DFT results

DFT (r2SCAN) gives an O atom (bonded to 4 In; 3.55 Å from the defect) at an O vacancy (charge +2; the missing O was bonded to 3 In and 1 Zn; nearest metals In at 2.2 Å, In at 2.4 Å, In at 2.4 Å, Zn at 2.9 Å and Ga at 3.5 Å) in a-InGaZnO (In:Ga:Zn = 2:1:1) (remark: such values missed their lab check; a learned potential made the glass; includes a lasting rearrangement of the glass) a quadrupole coupling C_Q of ¹⁷O of -1.99 MHz and a field-gradient asymmetry η of 0.58.
PBE0-D3(BJ)//ωB97X-D3(BJ) predicts that the (MeCp)Rh(chd) + HCOOH gas-phase protolysis to Rh(HCOO)(chd) + MeCpH (MeCpH: 1-methylcyclopentadiene, chd: 1,3-cyclohexadiene) (remark: the same calculation in ωB97M-V missed its lab check on transition metals' reaction enthalpies) has a reaction enthalpy at 298 K of 100.9 kJ/mol.
r²SCAN on HSE06 geometries predicts that a F dopant on an O site complexed with a F dopant on an O site in zircon-type hafnium silicate (charge +1, spin 1/2, about C2 symmetry, nucleus: O with 1 Si at 1.63 Å and 2 Hf at 2.12 to 2.26 Å, 3.49 Å from the atom with the most spin, mean of 2 alike) (remark: this charge is never the stable one) has a quadrupole coupling eQVzz/h of ¹⁷O of -2.68 MHz and a net spin on the atom (in its Voronoi cell) of 0.003 electrons.
DFT (r2SCAN) gives Cr segregant at the Ta-terminated Mo(110)/WC-type TaN(0001) coincidence interface (area per solute 1.05 nm², supercell with 15:14 surface cells, rotation angle 0.4°, in-plane strains in TaN of 1.4% and -0.7%) (remark: this method missed its lab check; an idealized interface, with no sites tried inside the TaN; the host has moments that may be an artifact) a Rice-Wang change in the work of separation per solute atom (negative if embrittling) (solute on the Mo fracture surface) of -0.27 eV and a change in the work of separation per area (solute on the Mo fracture surface) of -0.04 J/m².
DFT (r2SCAN) predicts that a Ga atom (with a share of the trapped electrons; neighbours O at 1.85, 1.86 and 1.89 Å; nearest metal In at 2.53 Å; 3.61 Å from the defect) at interstitial H (charge -1; as a hydroxyl; nearest metals Ga at 2.5 Å, Ga at 2.7 Å, In at 2.7 Å, In at 2.7 Å and Zn at 2.8 Å) in a-InGaZnO (In:Ga:Zn = 1:4:1) (remark: such values missed their lab check; a learned potential made the glass; metals trap two of the electrons, and in HSE06 such forms are almost never as stable as charge +1; includes a lasting rearrangement of the glass) has a quadrupole coupling C_Q of ⁷¹Ga of -10.4 MHz and a field-gradient asymmetry η of 0.66.
ωB97M(2) with measured sublimation enthalpies gives the reaction Mo(PhEt)2(g) + 32 H2O(g) → Mo(s) + 16 CO2(g) + 42 H2(g) (PhEt: ethylbenzene) (remark: the same calculation in ωB97M-V missed its lab check) a reaction enthalpy at 298 K of 13.06 eV.
RPBE//rev-vdW-DF2 predicts that the splitting of adsorbed SiCl2 into adsorbed SiCl and one chlorine adatom on the silicon-terminated (210) face of HfSi (axis lengths b < c < a) has an activation barrier from the adsorbed reactant of 0.11 eV and an energy of the transition state relative to the gas-phase reactant of -1.57 eV.
DFT (r2SCAN) predicts that Sn migration by the interstitial mechanism in zinc-blende AlAs (F-43m) (path: the lowest for long-range travel, charge +2) (remark: a rival form or path lies close; not checked against measurements) has a migration volume (positive if pressure raises the barrier) of 0.0 Å³, a slope of the migration barrier with tensile biaxial strain in the (001) plane (minimum over orientations) of -21 meV/%, a slope of the migration barrier with tensile biaxial strain in the (001) plane (maximum over orientations) of 42 meV/%, a slope of the migration barrier with tensile strain under uniaxial stress along [110] (minimum over orientations) of -67 meV/% and a slope of the migration barrier with tensile strain under uniaxial stress along [110] (maximum over orientations) of 46 meV/%.